First-principles data

formula, symmetry, case, functional, remark, result, measured
Pb4Cd2Se5Te, P-3m1, -0.75% equibiaxial strain in (0001), DSH, -, calculated minimum vertical band gap 0.777 eV, -
HgCdS2, Cm, -, HSE06, -, calculated minimum vertical band gap 1.192 eV, -
GaAl2B2P5, R3m, constrained to the GaAl2B2As5 lattice, LDA, -, calculated minimum vertical band gap 0.773 eV, -
Ge2Si, I-4m2, under +4.5% shear between [001] and [110], PBEsol+SOC, doubtful: the gap is so narrow that the bands may be crossed or inverted, calculated minimum vertical band gap 0.202 eV, -
rhombohedral barium titanate, -, under uniaxial strain of -0.8% in the [1-100] direction, LAK, -, calculated minimum vertical band gap 3.129 eV, "unstrained BaTiO3 (tetragonal, P4mm): smallest direct gap 3.05 eV (single crystal, 298 K, from k^2 extrapolation, optical absorption edge)"
InGa2AlSb4, I-4, -, HSE06, -, calculated minimum vertical band gap 0.974 eV; hole eff. mass (directional harmonic avg.) 0.117 m₀, -
K2LaYO4, P2/m, -, LDA, -, calculated minimum vertical band gap 3.453 eV, -
MgCd3Sn2O8, R-3m, -, HISS, -, calculated minimum vertical band gap 3.052 eV, -
CaMgS2O8, R-3, -, PBE0+SOC, -, calculated minimum vertical band gap 9.010 eV, -
CdHg6S7, R3m, -, HSE06, -, calculated minimum vertical band gap 0.540 eV; hole eff. mass (directional harmonic avg.) 0.157 m₀, -
ZrHf2SSe5, P3m1, -, HSE06+D3(BJ), -, calculated minimum vertical band gap 1.783 eV; hole eff. mass (directional harmonic avg.) 0.299 m₀; arithmetic mean of the Voigt and Reuss shear moduli 32.39 GPa; Hill-averaged Young's modulus 77.90 GPa; single-crystal elastic constant C11 135.8 GPa; single-crystal elastic constant C12 25.40 GPa, -
Al2AsSb, R3m, under uniaxial strain of +3% in the [0001] direction, HSE06, -, calculated minimum vertical band gap 1.019 eV, -